Calculations on CsSnTe₂ (I4/mcm, #140) with r²SCAN+rVV10 yield a frequency of the softest optical mode at the Brillouin-zone center of -59 cm-1 and a highest zone-centre vibrational wavenumber excluding the longitudinal-optical (LO) shift of 161 cm-1.